DFT results

Formula, Space group, System, Method, Remark, Result, experiment
MnAu4Al2, I4/mmm, "magnesium atom occupying a manganese lattice site, 1 out of 4", DFT-r2SCAN, doubtful: it relaxed to a cell whose proportions differ from the given one's by over 8%, "near-Fermi-level density of states (DOS, window half-width ≈ 0.4 eV) 0.333 states/eV per atom; spin polarization near the Fermi level -2.43 %; net spin magnetic moment per cell 4.555 μ_B; largest single-site spin moment (m_max) 4.087 μ_B", -
Hf2ZnC, R-3m, "(11-20) slab, 9.7 Å thin film", DFT-HSE06, doubtful: it includes the strain energy of another functional's geometry, surface energy σ 2.4 J/m2, -
Cu3NiV4O14, P1, -, DFT-r2SCAN, -, bulk modulus K 88 GPa, -
Pd2AuTe6, P-31m, -, DFT-PBEsol, -, V/N 24 A^3/atom, -
Ag2MnSnS4, I-4, -, GW (G0W0 from r²SCAN), -, theoretical largest Eg near the Fermi energy 1.370 eV; theoretical gap between the highest occupied and lowest unoccupied levels 1.370 eV, Ag2MnSnS4 (monoclinic): band gap 2.0 eV
ZrAu2, -, "thin (110)-oriented layer, about 10 Å thick, with palladium in place of the outermost gold", DFT-r2SCAN, -, "near-Fermi-level density of states (DOS, window half-width ≈ 0.2 eV) 0.503 states/eV per atom", -
Mg4CdHg5Te10, C2, -, DFT-r2SCAN, -, theoretical electronic band gap 0.8 eV, -
ScMnRh6, Pmmm, "neutral scandium vacancy, 32-atom supercell, referenced to the pure elements", DFT-PBEsol, -, defect formation energy 4.6 eV, -
La3Ag2Al4, -, "(001) film, about 8 Å thick (on the ordered crystal's own axes)", DFT-HSE06, -, theoretical electronic band gap 0.0 eV, -
HfCu2, P6/mmm, "(11-20) slab, 10.6 Å thin film", HSE03, doubtful: it includes the strain energy of another functional's geometry, surface energy σ 2.0 J/m2, -
MgSbSe2I, C2/m, "(100) surface, 19.8 Å film", PET-OMat-S (machine-learned potential), -, surface energy σ 0.1 J/m2, -
BeCd4SeS4, P1, -, DFT-r2SCAN, -, enthalpy of formation -0.8 eV/atom, -
Nb4V2CN5, P3m1, "arsenic atom occupying a nitrogen lattice site (site 4 of 5), 1 out of 20", DFT-HSE06, -, "near-Fermi-level density of states (DOS, window half-width ≈ 0.4 eV) 0.256 states/eV per atom", -
Pd2Au2Bi, P4/mbm, -, r²SCAN+SOC, doubtful: it includes the strain energy of another functional's geometry, enthalpy of formation 0.0 eV/atom, -
RuIr3, Pm-3m, -, DFT-r2SCAN, -, theoretical electronic band gap 0.0 eV, -
Cs2Ge3Te5, C2/m, "(010) slab, 4.3 Å thin film", DFT-r2SCAN, -, conduction band minimum below the vacuum level 3.6 eV, -
Nb3S4, P-3m1, "molybdenum atom occupying a niobium lattice site (site 1 of 2), 1 out of 12", DFT (LDA), -, "near-Fermi-level density of states (DOS, window half-width ≈ 0.4 eV) 0.349 states/eV per atom", -
SrIrRh2Ga4, R-3m, "neutral iridium vacancy, 32-atom supercell, referenced to the pure elements", DFT-r2SCAN, -, defect formation energy 0.6 eV, -
Nb3O2N, P4/mmm, -, DFT-r2SCAN, -, crystallographic density Dx 7.170 g/cm3; mean nearest-neighbor separation 2.101 Å; mean separation ⟨d⟩ between oxygen and its 4 closest neighbors 2.115 Å; mean separation ⟨d⟩ between nitrogen and its 4 closest neighbors 2.101 Å, -
Pb3CdTe4, Cmmm, "Ag substituting for Pb (site 2 of 2), 1 in 12", DFT-r2SCAN, -, energy of substitution 1.4 eV, -
Y3Cu2Al, P4/mmm, -, DFT-HSE06, -, theoretical electronic band gap 0.0 eV, -
CaCo2B2N, I4/mmm, -, PET-OMat-S (machine-learned potential), without LO-TO splitting, highest optical phonon frequency at Γ 1145 cm⁻¹, -
Cr3Si-type Mo3Al, -, "tungsten atom occupying an aluminum lattice site, 1 out of 8", optB88-vdW, -, "near-Fermi-level density of states (DOS, window half-width ≈ 0.4 eV) 0.540 states/eV per atom", -
Cs3TeO3F3, R3, "sulfur atom occupying a fluorine lattice site, 1 out of 9", MS-B86bl, doubtful: it includes the strain energy of another functional's geometry, energy of substitution 4.3 eV, -